Calculated properties

Compound	System	Method	Remark	ΔEB(O 1s, initial state) with respect to the pristine-film O average [eV]	Change in the atom's initial-state O 1s binding energy on introducing the defect [eV]
amorphous InGaZnO4 (cooled at 270 K/ps)	O atom (bonded to 1 In, 1 Ga and 1 Zn; 3.24 Å from the defect) at interstitial H (charge -1; as H on metal; nearest metals Ga at 1.6 Å, Zn at 3.0 Å, In at 3.0 Å, Zn at 3.1 Å and Ga at 3.2 Å)	r²SCAN	not checked against measurements; a learned potential made the glass; usually not the lowest form at this charge; includes a lasting rearrangement of the glass; without the cell's charged background, about 0.2 eV higher per unit of positive charge; with the core hole its sign may differ	0.08	0.07
a-InGaZnO (In:Ga:Zn = 3:1:1)	O atom (bonded to 2 In and 2 Zn; to 1 In and 2 Zn without the defect; 3.28 Å from the defect) at an O vacancy (charge +2; the missing O was bonded to 4 In; nearest metals In at 2.3 Å, In at 2.4 Å, In at 2.5 Å, In at 2.6 Å and In at 3.6 Å)	r²SCAN	not checked against measurements; a learned potential made the glass; without the cell's charged background, about 0.2 eV higher per unit of positive charge; with the core hole its sign may differ	0.54	0.58